Computed values

Sc2Ni2Al [Immm] | r²SCAN | DOS(EF) 0.60 per eV per atom
PtTeICl [P21/m] | r2SCAN+rVV10 | effective mass mn* for electrons 13° away from the a axis 0.31 mₑ | electron effective mass along b 0.40 mₑ | effective electron mass at 13° to the ab-plane normal 0.57 mₑ
Ti4Rh5Al [P4/mmm] | r²SCAN | Vzz at the Al nucleus -0.64 ×10²¹ V/m² | aluminum electric field gradient (EFG) asymmetry parameter 0.00 | size of the Al NMR quadrupolar coupling CQ 2.28 MHz | highest Al NQR frequency 0.684 MHz
La2ScRh4Si3 [P-4m2] | r²SCAN | perceptual lightness L* 73 | a* -2 | CIE b* 1 | C*ab 2